We ran DFT (LDA) on Ta2IrAl3 in P63/mmc, #194 and found that its density of states within about 0.4 eV of the Fermi level is 0.521 states/eV per atom.
We ran rVV10 on HfTaNb2S8 in C2/m (+1% biaxial strain in the (100) plane) and found that its density of states within about 0.4 eV of the Fermi level is 0.412 states/eV per atom, its energy relative to the unstrained cell is 2.281 meV/atom and its mean in-plane stress, positive in tension is 1.701 GPa.